| Crystal | Space group | System | Theory | Remark | Result |
|---|---|---|---|---|---|
| clinocervantite (antimony tetroxide) | - | chlorine-on-oxygen substitution (ClO), Wyckoff position 8f (0.19, 0.45, 0.68) | r2SCAN with HSE06 band edges | - | unpaired-spin count for q = +1 0.00; unpaired-spin count for q = 0 1; unpaired-spin count for q = -1 0.00 |
| AlMoB MAB phase | - | neutral aluminum vacancy defect (VAl), Al-rich chemical potentials | r2SCAN | - | energy of formation with atoms fixed at their unrelaxed positions 2.14 eV; change in net magnetic moment 0.0 Bohr magnetons |
| α-Ga4GeO8 | C2/m | Ga on Ge's site | r2SCAN with HSE06 band edges | further charges may be stable | transition level ε(-1/0) measured from the VBM 1.33 eV; transition level ε(-1/0) measured down from the CBM 2.91 eV |
| NiCsI3 | #194 | (11-20) face, a half-occupied layer of CsNiI termination above I | r2SCAN+U+rVV10 | - | outward displacement of the outermost I atoms relative to the slab centre 0.58 Å; outward displacement of the outermost Ni atoms relative to the slab centre -0.59 Å; outward displacement of the outermost Cs atoms relative to the slab centre -0.32 Å |
| ZnY2S4 | #62 | zirconium-on-yttrium substitution (ZrY), 4a (0, 0, 0), allowed μi giving the lowest defect ΔHf | r2SCAN with HSE06 band edges | - | E_form at the VBM (q = +1) -1.77 eV; E_form at the VBM (q = 0) 0.67 eV; E_form at the VBM (q = -1) 3.86 eV; E_form at the VBM (q = -2) 7.58 eV |
| monoclinic hafnium oxide | - | copper–aluminum defect pair (Cu_i–Al_Hf) | HSE06 | - | transition level ε(-2/0) measured from the VBM 5.26 eV; transition level ε(-2/0) measured down from the CBM 0.43 eV |
| Cu2ZnSiTeS3 | Cm | (110) surface, ending in half a plane of Zn over S, from the bulk band edges | r2SCAN | - | E_vac − E_VBM 5.43 eV |
| pyrochlore Y2Ti2O7 | Fd-3m | Y migration by the vacancy mechanism, charge: 3, path: the easiest | r2SCAN on a learned potential's paths | - | E_mig 2.29 eV |
| NbSi | #63 | (111) face, Si termination above Nb | r2SCAN | - | E_vac − EF 4.45 eV |
| indium monoselenide (InSe) | #194 | - | r2SCAN+rVV10 | - | exfoliation energy per unit area 15.1 meV Å⁻²; E_exfoliation 53 meV/atom; monolayer ionization potential 6.27 eV; electron affinity of an isolated layer 4.20 eV |
| Sn4Ag4Pr3 | #71 | (001) face, a half-occupied layer of Pr termination above 2 Ag and, on the other side, a half-occupied layer of Pr termination above PrSn2 | r2SCAN | - | avg. surface energy γs 1.10 J m-2; mean direction-averaged surface stress (tensile positive) 0.4 N/m |
| VTa9O25 | #82 | antisite vanadium on the tantalum sublattice, 8g site at (0.12, 0.68, 1.0) | r2SCAN with HSE06 band edges | - | unpaired-spin count for q = +3 1; unpaired-spin count for q = +2 0.00; unpaired-spin count for q = 0 0.00; unpaired-spin count for q = -1 1; unpaired-spin count for q = -2 2 |